Within r2SCAN+rVV10, Na adatom on free-standing 1H-MoSe2 monolayer with a MoSe_6 vacancy, one Mo removed with all six nearest Se (where it lands) is found to have a Bader partial charge of sodium of 0.86 e, a Hirshfeld moment on Na of 0.00 Bohr magnetons, a total spin moment M_tot of 1 Bohr magnetons, a minimum Na–Se distance of 3.24 angstrom and a minimum Na–Mo distance of 3.64 angstrom.

Na on V's site in VN in P-6m2 was studied in DFT (r2SCAN) (remark: a structure wasn't relaxed in its final electronic state), where its partial charge on sodium from Bader analysis equals 0.79 e, its μ(Na) equals 0.02 Bohr magnetons, its relaxation volume equals 4.4 Å3, its minimum Na-N distance equals 2.18 angstrom and its minimum Na-V distance equals 2.60 angstrom.

Within DFT (r2SCAN), Na interstitial migration in tetragonal Ta4N5 in I4/m, no. 87 is found to have a net Bader charge of the Na atom in the transition state of 0.82 e, a magnetic moment of Na at the transition state of 0 Bohr magnetons, a relaxation volume at the saddle point of 16.8 Å3 and a shortest Na-N interatomic distance at the saddle point of 2.08 angstrom.